Formula	Symmetry	Case	Functional	Remark	Result
SrCaMgAsP	Cmc21	electrons	r²SCAN+SOC	-	(S²σ/τ)_max at room temperature subject to abs(S) ≥ 100 μV/K 3.9 ×10¹⁰ W/(m K² s); (S²σ/τ)_max at T = 600 K subject to abs(S) ≥ 100 μV/K 10 ×10¹⁰ W/(m K² s); (S²σ/τ)_max at T = 900 K subject to abs(S) ≥ 100 μV/K 23 ×10¹⁰ W/(m K² s)
CuGa2AsSe2	I-4m2	electrons	r²SCAN+SOC	The undoped crystal's own electrons and holes change the coefficient by 10 μV/K or more up to 10¹⁸ per cm³ at 600 K and up to 10¹⁹ at 900 K, and the second set's often at heavier doping and lower temperature too. Those values hang on the gap, and on giving electrons and holes the same relaxation time. r2SCAN usually makes a gap too narrow. HSE06 gives these bands a gap of 0.82 eV	(S²σ/τ)_max at T = 600 K subject to abs(S) ≥ 100 μV/K 2.4 ×10¹⁰ W/(m K² s)
Ag2HgSiSe2S2	C2	holes	r²SCAN+SOC	The undoped crystal's own electrons and holes change the coefficient by 10 μV/K or more up to 10¹⁸ per cm³ at 600 K and up to 10¹⁹ at 900 K, and the second set's often at heavier doping and lower temperature too. Those values, of which some even have their sign reversed, hang on the gap, and on giving electrons and holes the same relaxation time. r2SCAN usually makes a gap too narrow. HSE06 gives these bands a gap of 1.25 eV	(PF/τ)_max (300 K) 9.2 ×10¹⁰ W/(m K² s); (PF/τ)_max (600 K) 24 ×10¹⁰ W/(m K² s); (PF/τ)_max (900 K) 38 ×10¹⁰ W/(m K² s)
CaSn$_2$SrTe$_4$	P2/m	hole carriers	r²SCAN+SOC	-	(PF/τ)_max (300 K) 5.1 ×10¹⁰ W/(m K² s); (PF/τ)_max (600 K) 14 ×10¹⁰ W/(m K² s); (PF/τ)_max (900 K) 23 ×10¹⁰ W/(m K² s)
Ag$_3$FO$_4$Se	P$\bar{4}$3m	hole carriers	r²SCAN+SOC	The undoped crystal's own electrons and holes change the coefficient by 10 μV/K or more up to 10¹⁸ per cm³ at 600 K and up to 10²⁰ at 900 K, and the second set's often at heavier doping and lower temperature too. Those values, of which some even have their sign reversed, hang on the gap, and on giving electrons and holes the same relaxation time. r2SCAN usually makes a gap too narrow. HSE06 gives these bands a gap of 1.97 eV	(PF/τ)_max (300 K) 16 ×10¹⁰ W/(m K² s); (PF/τ)_max (600 K) 40 ×10¹⁰ W/(m K² s); (PF/τ)_max (900 K) 49 ×10¹⁰ W/(m K² s)
Ag$_2$S$_3$Si	P2$_1$/c	CB electrons	HSE06+SOC	-	(PF/τ)_max (300 K) 2.1 ×10¹⁰ W/(m K² s); (PF/τ)_max (600 K) 5.7 ×10¹⁰ W/(m K² s); (PF/τ)_max (900 K) 11 ×10¹⁰ W/(m K² s)
BBaO$_4$Sb	Pnma	CB electrons	r²SCAN+SOC	-	(S²σ/τ)_max at room temperature subject to abs(S) ≥ 100 μV/K 7.6 ×10¹⁰ W/(m K² s)
holmium tritelluride	Cmcm	CB electrons	r²SCAN+SOC	The undoped crystal's own electrons and holes change the coefficient by 10 μV/K or more up to 10²¹ per cm³ at 300 K, up to 10²¹ at 600 K and up to 10²¹ at 900 K, and the second set's often at heavier doping and lower temperature too. Those values hang on the overlap, and on giving electrons and holes the same relaxation time. r2SCAN can close a real gap	(PF/τ)_max (300 K) 0.92 ×10¹⁰ W/(m K² s); (PF/τ)_max (600 K) 2.6 ×10¹⁰ W/(m K² s); (PF/τ)_max (900 K) 5.4 ×10¹⁰ W/(m K² s)
clinopyroxene-type lithium metavanadate	-	hole carriers	HSE06+SOC	The holes are so heavy that they may hop rather than move in bands, which the calculation assumes	(PF/τ)_max (300 K) 16 ×10¹⁰ W/(m K² s); (PF/τ)_max (600 K) 21 ×10¹⁰ W/(m K² s); (PF/τ)_max (900 K) 21 ×10¹⁰ W/(m K² s)
AgErGe	P$\bar{6}$2m	CB electrons	HSE06	-	(PF/τ)_max (300 K) 1.8 ×10¹⁰ W/(m K² s); (PF/τ)_max (600 K) 5.8 ×10¹⁰ W/(m K² s); (PF/τ)_max (900 K) 11 ×10¹⁰ W/(m K² s)
calcium pyroniobate	P2$_1$	CB electrons	HSE06+SOC	-	(PF/τ)_max (300 K) 4.6 ×10¹⁰ W/(m K² s); (PF/τ)_max (600 K) 13 ×10¹⁰ W/(m K² s); (PF/τ)_max (900 K) 16 ×10¹⁰ W/(m K² s)
Cs$_2$Hg$_3$S$_4$	Ibam	CB electrons	HSE06+SOC	-	(PF/τ)_max (300 K) 2.3 ×10¹⁰ W/(m K² s); (PF/τ)_max (600 K) 6.1 ×10¹⁰ W/(m K² s); (PF/τ)_max (900 K) 11 ×10¹⁰ W/(m K² s)